r²SCAN run on ordered CuIn0.5Al0.5Se2 (space group I-4, tetragonal) finished: aa component of the lattice thermal conductivity tensor at 300 K (BTE with r2SCAN force constants) = 5.07 W/(m K), b-axis κl at T = 300 K obtained by solving the BTE with the r²SCAN functional = 5.07 W/(m K), κph ∥ c (300 K, BTE, r2SCAN) = 5.28 W/(m K), phonon MFP at 50% of cumulative κL at 300 K from the Boltzmann transport equation with r2SCAN = 170.4 nm, r2SCAN-BTE orientationally averaged lattice thermal conductivity at 300 K in the isotopically pure limit = 5.17 W/(m K), relative weight of four-phonon processes in the scattering of heat-conducting phonons at 300 K (r2SCAN Boltzmann transport) = 15.3 %
HSE06 run on ZnMnSi2O6 (space group C2/c, monoclinic) finished: calculated Eg (direct) = 4.29 eV
r²SCAN+D4 with independent particles and HSE06's gap, at long wavelengths run on YSb3Te6 (space group P2_1/m, monoclinic) finished: static birefringence Δn (IPA) = 0.134, independent-particle refractive index in the long-wavelength limit = 4.24
r²SCAN+DMFT at 600 K with a fixed double counting, paramagnetic, with an assumed rate for phonons run on Heusler Ni2MnGe (space group Fm-3m, cubic) finished: DMFT resistivity at 600 K = 89 μΩ cm, thermopower at 600 K from DMFT = 15.7 μV K⁻¹